DFT results

WPtRu (P4/nmm, no. 129) by PET-OMat-S (machine-learned potential) -> Voigt–Reuss–Hill shear modulus 104.6 GPa, aggregate Young's modulus Y (VRH) 276.2 GPa, single-crystal elastic constant C11 481.9 GPa, single-crystal elastic constant C12 91.14 GPa, single-crystal elastic constant C13 194.0 GPa, single-crystal elastic constant C33 386.3 GPa
BaNiAs (P-6m2, no. 187) by PET-OMat-S (machine-learned potential) -> Voigt–Reuss–Hill shear modulus 28.94 GPa, aggregate Young's modulus Y (VRH) 74.62 GPa, single-crystal elastic constant C11 107.2 GPa, single-crystal elastic constant C12 54.80 GPa, single-crystal elastic constant C13 24.69 GPa, single-crystal elastic constant C33 110.7 GPa
HfTi5N6 (P-6m2, no. 187) by PET-MAD-S 1.6 (machine-learned potential) -> Voigt–Reuss–Hill shear modulus 187.3 GPa, aggregate Young's modulus Y (VRH) 451.2 GPa, single-crystal elastic constant C11 534.9 GPa, single-crystal elastic constant C12 124.0 GPa, single-crystal elastic constant C13 90.86 GPa, single-crystal elastic constant C33 608.6 GPa
CsScGeBr6 (P312, no. 149) by PBEsol -> Voigt–Reuss–Hill shear modulus 4.68 GPa, aggregate Young's modulus Y (VRH) 12.60 GPa, single-crystal elastic constant C11 24.41 GPa, single-crystal elastic constant C12 13.72 GPa, single-crystal elastic constant C13 9.65 GPa
Cu2ZnIn2Se5 (Cm) by MACE-MPA-0+D3(BJ) (machine-learned potential) -> Voigt–Reuss–Hill shear modulus 19.54 GPa, aggregate Young's modulus Y (VRH) 53.01 GPa, Hill-averaged Poisson ratio 0.356, aggregate compressional wave velocity V_P 3.940 km s⁻¹, aggregate shear-wave velocity V_S 1.861 km s⁻¹, Debye characteristic temperature from elastic data 216.0 K
SrCu2SiS4 (I-42m) by PBEsol -> Voigt–Reuss–Hill shear modulus 21.71 GPa, aggregate Young's modulus Y (VRH) 58.68 GPa, single-crystal elastic constant C11 118.3 GPa, single-crystal elastic constant C12 77.90 GPa, single-crystal elastic constant C13 58.39 GPa
Pb3SeTe2 (P-3m1, no. 164) by PBEsol -> Voigt–Reuss–Hill shear modulus 27.92 GPa, aggregate Young's modulus Y (VRH) 70.00 GPa, single-crystal elastic constant C11 83.39 GPa, single-crystal elastic constant C12 22.47 GPa, single-crystal elastic constant C13 36.79 GPa
Cu2Ga2Te3Se (C2) by PBEsol -> Voigt–Reuss–Hill shear modulus 27.16 GPa, aggregate Young's modulus Y (VRH) 70.66 GPa, highest Gamma-point phonon wavenumber of the calculated cell 222.7 cm^-1, mixing enthalpy with respect to I-42d CuGaSe2 and I-42d CuGaTe2 10.14 meV/atom, Hill-averaged Poisson ratio 0.301, aggregate compressional wave velocity V_P 4.003 km s⁻¹
Nb6AlIn2C3 (Cm, no. 8) by PET-MAD-S 1.6 (machine-learned potential) -> Voigt–Reuss–Hill shear modulus 86.86 GPa, aggregate Young's modulus Y (VRH) 218.3 GPa, highest Gamma-point phonon wavenumber of the calculated cell 602.5 cm^-1, mixing enthalpy with respect to R3m Nb2InC and R3m Nb2AlC 4.814 meV/atom, Hill-averaged Poisson ratio 0.257, aggregate compressional wave velocity V_P 5.881 km s⁻¹
ZrMo3B4 (Pmm2, no. 25) by PET-OMat-S (machine-learned potential) -> Voigt–Reuss–Hill shear modulus 161.3 GPa, aggregate Young's modulus Y (VRH) 398.2 GPa, Hill-averaged Poisson ratio 0.234, aggregate compressional wave velocity V_P 7.676 km s⁻¹, aggregate shear-wave velocity V_S 4.522 km s⁻¹, Debye characteristic temperature from elastic data 668.6 K
ZrAgAl (P-6m2) by MACE-MPA-0 (machine-learned potential) -> Voigt–Reuss–Hill shear modulus 53.10 GPa, aggregate Young's modulus Y (VRH) 133.9 GPa, single-crystal elastic constant C11 189.8 GPa, single-crystal elastic constant C12 76.43 GPa, single-crystal elastic constant C13 56.26 GPa, single-crystal elastic constant C33 114.9 GPa
Ta2WIr (Fm-3m, no. 225) by PBEsol -> Voigt–Reuss–Hill shear modulus 115.8 GPa, aggregate Young's modulus Y (VRH) 305.3 GPa, single-crystal elastic constant C11 415.2 GPa, single-crystal elastic constant C12 212.3 GPa, single-crystal elastic constant C44 126.5 GPa, isotropically averaged Drude plasma energy 5.462 eV
Fe2Pd2Al (R-3m, no. 166) by PET-OMat-S (machine-learned potential) -> Voigt–Reuss–Hill shear modulus 50.01 GPa, aggregate Young's modulus Y (VRH) 134.4 GPa, single-crystal elastic constant C11 254.2 GPa, single-crystal elastic constant C12 116.2 GPa, single-crystal elastic constant C13 79.52 GPa, single-crystal elastic constant C33 240.5 GPa
Ir4Ga3Zn (P4/mmm, no. 123) by PET-OMat-S (machine-learned potential) -> Voigt–Reuss–Hill shear modulus 85.03 GPa, aggregate Young's modulus Y (VRH) 224.8 GPa, single-crystal elastic constant C11 332.0 GPa, single-crystal elastic constant C12 153.2 GPa, single-crystal elastic constant C13 148.8 GPa, single-crystal elastic constant C33 326.2 GPa
Ga3Al3P4Sb2 (Pmm2, no. 25) by PET-MAD-S 1.6 (machine-learned potential) -> Voigt–Reuss–Hill shear modulus 39.96 GPa, aggregate Young's modulus Y (VRH) 100.1 GPa, Hill-averaged Poisson ratio 0.252, Vickers hardness predicted by an empirical model 6.034 GPa, aggregate compressional wave velocity V_P 5.519 km s⁻¹, aggregate shear-wave velocity V_S 3.177 km s⁻¹
CaLiSb (I4/mmm, no. 139) by HSE06 -> Voigt–Reuss–Hill shear modulus 19.51 GPa, aggregate Young's modulus Y (VRH) 49.54 GPa, single-crystal elastic constant C11 72.88 GPa, single-crystal elastic constant C12 27.09 GPa, single-crystal elastic constant C13 10.15 GPa, single-crystal elastic constant C33 82.33 GPa
In2Ga3Al2Sb7 (R3m, no. 160) by PET-MAD-S 1.6 (machine-learned potential) -> Voigt–Reuss–Hill shear modulus 24.76 GPa, aggregate Young's modulus Y (VRH) 63.14 GPa, single-crystal elastic constant C11 84.08 GPa, single-crystal elastic constant C12 29.46 GPa, single-crystal elastic constant C13 25.18 GPa, single-crystal elastic constant C33 93.52 GPa
SrPt3Si2 (P6/mmm, no. 191) by PET-MAD-S 1.6 (machine-learned potential) -> Voigt–Reuss–Hill shear modulus 66.01 GPa, aggregate Young's modulus Y (VRH) 172.1 GPa, single-crystal elastic constant C11 216.2 GPa, single-crystal elastic constant C12 88.11 GPa, single-crystal elastic constant C13 99.99 GPa, single-crystal elastic constant C33 335.5 GPa
CuPtSn8 (C222, no. 21) by PET-MAD-S 1.6 (machine-learned potential) -> Voigt–Reuss–Hill shear modulus 20.06 GPa, aggregate Young's modulus Y (VRH) 53.63 GPa, highest Gamma-point phonon wavenumber of the calculated cell 151.1 cm^-1, Hill-averaged Poisson ratio 0.337, aggregate compressional wave velocity V_P 3.130 km s⁻¹, aggregate shear-wave velocity V_S 1.552 km s⁻¹
RbHgBiBr6 (P312, no. 149) by PBEsol -> Voigt–Reuss–Hill shear modulus 3.66 GPa, aggregate Young's modulus Y (VRH) 9.86 GPa, single-crystal elastic constant C11 23.28 GPa, single-crystal elastic constant C12 13.76 GPa, single-crystal elastic constant C13 8.40 GPa, single-crystal elastic constant C33 8.65 GPa
ScSeH (P-6m2, no. 187) by PET-OMat-S (machine-learned potential) -> Voigt–Reuss–Hill shear modulus 67.66 GPa, aggregate Young's modulus Y (VRH) 158.7 GPa, single-crystal elastic constant C11 168.5 GPa, single-crystal elastic constant C12 36.47 GPa, single-crystal elastic constant C13 33.60 GPa, single-crystal elastic constant C33 184.2 GPa
Cu2SnS3 (Cmc21, no. 36) by MACE-MPA-0 (machine-learned potential) -> Voigt–Reuss–Hill shear modulus 23.35 GPa, aggregate Young's modulus Y (VRH) 62.23 GPa, highest Gamma-point phonon wavenumber of the calculated cell 325.9 cm^-1, Hill-averaged Poisson ratio 0.333, aggregate compressional wave velocity V_P 4.478 km s⁻¹, aggregate shear-wave velocity V_S 2.241 km s⁻¹; vs measured: Cu2SnS3 (phase not stated): longitudinal speed of sound 4.95 km/s (298 K, ultrasonic)
Lu2Ni2Ga (Immm) by SevenNet-l3i5 (machine-learned potential) -> Voigt–Reuss–Hill shear modulus 27.23 GPa, aggregate Young's modulus Y (VRH) 75.01 GPa, Hill-averaged Poisson ratio 0.377, aggregate compressional wave velocity V_P 3.700 km s⁻¹, aggregate shear-wave velocity V_S 1.642 km s⁻¹, Debye characteristic temperature from elastic data 211.9 K
Pb3Cd2S3Te2 (R3m, no. 160) by MACE-MPA-0 (machine-learned potential) -> Voigt–Reuss–Hill shear modulus 9.56 GPa, aggregate Young's modulus Y (VRH) 26.91 GPa, single-crystal elastic constant C11 57.30 GPa, single-crystal elastic constant C12 48.70 GPa, single-crystal elastic constant C13 38.13 GPa, single-crystal elastic constant C33 69.39 GPa
Hf2ZrTiS4Se4 (P1, no. 1) by PET-OMAD-S+D3(BJ) (machine-learned potential) -> Voigt–Reuss–Hill shear modulus 32.91 GPa, aggregate Young's modulus Y (VRH) 80.03 GPa, highest Gamma-point phonon wavenumber of the calculated cell 327.9 cm^-1, Hill-averaged Poisson ratio 0.216
CdZr2Al (P4/mmm) by PET-OMAD-S (machine-learned potential) -> Voigt–Reuss–Hill shear modulus 48.71 GPa, aggregate Young's modulus Y (VRH) 125.0 GPa, single-crystal elastic constant C11 139.3 GPa, single-crystal elastic constant C12 78.60 GPa, single-crystal elastic constant C13 71.25 GPa, single-crystal elastic constant C33 144.8 GPa
Ta2NbGe2 (P4/mbm, no. 127) by PET-OMAD-S (machine-learned potential) -> Voigt–Reuss–Hill shear modulus 89.02 GPa, aggregate Young's modulus Y (VRH) 229.9 GPa, single-crystal elastic constant C11 283.1 GPa, single-crystal elastic constant C12 143.1 GPa, single-crystal elastic constant C13 133.8 GPa, single-crystal elastic constant C33 267.0 GPa
Mn3Pb (Fm-3m, no. 225) by MACE-MPA-0 (machine-learned potential) (remark: not the ground state) -> Voigt–Reuss–Hill shear modulus 27.67 GPa, aggregate Young's modulus Y (VRH) 74.31 GPa, single-crystal elastic constant C11 85.42 GPa, single-crystal elastic constant C12 75.43 GPa, single-crystal elastic constant C44 70.10 GPa, Hill-averaged Poisson ratio 0.343
ZrTi2Si6 (C222) by PET-MAD-S 1.6 (machine-learned potential) -> Voigt–Reuss–Hill shear modulus 95.64 GPa, aggregate Young's modulus Y (VRH) 229.2 GPa, Hill-averaged Poisson ratio 0.198, aggregate compressional wave velocity V_P 7.587 km s⁻¹, aggregate shear-wave velocity V_S 4.656 km s⁻¹, Debye characteristic temperature from elastic data 622.2 K
In3WTe2 (I4/mmm) by MACE-MPA-0 (machine-learned potential) (remark: doubtful: the cell is unstable against strain in DFT) -> Voigt–Reuss–Hill shear modulus 13.76 GPa, aggregate Young's modulus Y (VRH) 37.09 GPa, single-crystal elastic constant C11 75.45 GPa, single-crystal elastic constant C12 69.12 GPa, single-crystal elastic constant C13 19.42 GPa, single-crystal elastic constant C33 43.25 GPa
Rb4GaI5 (I4, no. 79) by MACE-MPA-0 (machine-learned potential) -> Voigt–Reuss–Hill shear modulus 4.36 GPa, aggregate Young's modulus Y (VRH) 11.39 GPa, single-crystal elastic constant C11 20.12 GPa, single-crystal elastic constant C12 5.75 GPa, single-crystal elastic constant C13 4.04 GPa, single-crystal elastic constant C33 19.90 GPa
MnNi5P (P4/mmm, no. 123) by PET-OMat-S (machine-learned potential) -> Voigt–Reuss–Hill shear modulus 80.98 GPa, aggregate Young's modulus Y (VRH) 211.1 GPa, single-crystal elastic constant C11 259.9 GPa, single-crystal elastic constant C12 142.3 GPa, single-crystal elastic constant C13 138.7 GPa, single-crystal elastic constant C33 252.6 GPa